Simulation summary

Calculations on Ca2NbO4 (space group No. 55) with r²SCAN yield a formation energy of -3.08 eV per atom. With r²SCAN, we obtain for 1T''-NbTe2 a formation energy of -0.54 eV per atom. Calculations on Y3SiN2 (space group No. 194) with GGA-PBEsol yield a formation energy of -1.41 eV per atom. Calculations on Er2FeOs3 (space group No. 194) with r²SCAN yield a formation energy of -0.35 eV per atom. Calculations on Hf5Zr20(CN)C24 (space group No. 79) (NSP calculation) with r²SCAN yield a formation energy of -0.95 eV per atom. Calculations on Na3LuF6 (space group R3) with r2SCAN0 yield a formation energy of -3.60 eV per atom. Calculations on CaNiRuGe2 (space group No. 119) with r²SCAN yield a formation energy of -0.57 eV per atom. Calculations on Tl2CuNbS4 (space group No. 15) with r²SCAN yield a formation energy of -0.78 eV per atom. With DFT-LDA, we obtain for LaPt3S4 (space group No. 223) a formation energy of -1.02 eV per atom. Calculations on Tb3Ni6Al2 (space group No. 229) with r²SCAN yield a formation energy of -0.54 eV per atom. Calculations on ErCoGe (space group Pnma) with r²SCAN yield a formation energy of -0.67 eV per atom. Calculations on CsIr2O6 (space group No. 227) with r²SCAN yield a formation energy of -1.04 eV per atom. Calculations on Bi2Mg4O9 (space group No. 158) with HSE yield a formation energy of -1.83 eV per atom. With HSE, we obtain for CuRh(SO4)2 (space group No. 12) a formation energy of -1.14 eV per atom. Calculations on Cu4CdZnSn2S8 (space group C2) with HSE yield a formation energy of -0.56 eV per atom. Calculations on MnIn15Te8S16 (space group No. 8) with GGA-PBEsol yield a formation energy of -0.42 eV per atom. With r²SCAN, we obtain for HfTi2Sn (space group No. 63) a formation energy of -0.35 eV per atom. With r2SCAN+rVV10, we obtain for Hf3ZnO (space group Cmcm) a formation energy of -1.26 eV per atom. Calculations on CaIn (space group No. 139) with r²SCAN yield a formation energy of -0.59 eV per atom. Calculations on ZnIn2SnP4 (space group No. 121) with HSEsol yield a formation energy of -0.28 eV per atom. With r²SCAN, we obtain for CuMoO4-III (space group No. 2) a formation energy of -1.65 eV per atom. As measured, it has a formation enthalpy of -225 kcal/mol, or -1.63 eV/atom (298 K). Calculations on Ba24Sr7SnO32 (space group No. 160) with r2SCAN0 yield a formation energy of -2.72 eV per atom. Calculations on HgCd2Te2Se (space group No. 36) with r2SCAN+rVV10 yield a formation energy of -0.43 eV per atom. With r2SCAN+U+rVV10, we obtain for Mg8Mn3O11 (space group No. 166) a formation energy of -2.75 eV per atom. Calculations on La4PtTe3 (space group No. 65) with r²SCAN yield a formation energy of -1.68 eV per atom. With r²SCAN, we obtain for Zr3PdC (space group No. 63) a formation energy of -0.73 eV per atom. With r²SCAN, we obtain for Co8Ir (space group No. 139) a formation energy of 0.01 eV per atom. Calculations on SrBiFeTiO6 (space group No. 146) with r²SCAN yield a formation energy of -2.44 eV per atom. Calculations on Ac2ZnIn (space group No. 225) with r²SCAN yield a formation energy of -0.40 eV per atom. Calculations on Nd5SnTe5 (space group C2/m) with r2SCAN+rVV10 yield a formation energy of -1.61 eV per atom. With HSE, we obtain for Ag4CdGe2S7 (space group No. 9) a formation energy of -0.39 eV per atom. Calculations on Nb2Sb4O15 (space group No. 4) with r²SCAN yield a formation energy of -1.79 eV per atom.